At the DFT (r2SCAN) level, ordered Ti₂Te₂.₅S₀.₅ in C2/m (remark: doubtful: the result may have an error that comes from the set-up or the analysis) shows a mean distance from the Ti site to its first shell of neighbours of 2.664 Å.